Computed values

compound	space group	method	result
tetragonal VMnB4	I-4m2, no. 119	DFT-r2SCAN	magnitude of the Mn quadrupole coupling constant 19.5 MHz; Mn NQR frequency ν_NQR (highest line) 5.77 MHz
orthorhombic MgZnHfO4	Imma, no. 74	DFT-r2SCAN	magnitude of the Zn quadrupole coupling constant 8.01 MHz; Zn NQR frequency ν_NQR (highest line) 2.19 MHz; principal component of the electric field gradient at the hafnium site -16.7 ×10²¹ V/m²; asymmetry parameter η of the Hf EFG tensor 0.89; magnitude of the Hf quadrupole coupling constant 1357 MHz; Hf NQR frequency ν_NQR (highest line) 266 MHz